DFT results

With DFT (r2SCAN), we obtain for NiRuGa2 (space group P4/mmm) a bulk modulus of 203 GPa.

Calculations on V<sub>12</sub>Cr (space group No. 166) with DFT (r2SCAN) yield a bulk modulus of 158 GPa.